a-SiO2 (4.1 OH/nm²), reaction O-H* + MoO2Cl2 → O-MoO2Cl* + HCl at a full inhibitor layer of dichlorodimethylsilane (bound by SiMe2Cl2 + H* → SiC2H6Cl* + HCl; 2.8 per nm²), lateral cell area: 1.45 nm² | r²SCAN+rVV10 (remark: one patch of a glass that a learned potential made; the slab has a lower form) | Bader charge of the reacting O atom at the transition state -1.43 e | Bader charge of the reacting H atom at the transition state 0.49 e | Bader charge of the reacting Mo atom at the transition state 2.56 e | Bader charge of the reacting Cl atom at the transition state -0.50 e